DFT results

I-adsorbed Ru(10$\bar{1}$0) (θ = 1.1 I/nm², initially adsorbate-free surface), A = 0.92 nm² per surface cell by r²SCAN+rVV10 (remark: r2SCAN+rVV10's magnetism here may be an artefact; this method missed its lab check on level shifts) => φ 4.84 eV, work function change upon surface modification -0.02 eV
tetragonal diplatinum silicide (space group I4/mmm), freestanding 3.08-nm-thick (001)-oriented thin film, 21 atomic planes thick, silicon outermost on each side by r2SCAN (remark: this method missed its lab check on elements' work functions) => WF 4.94 eV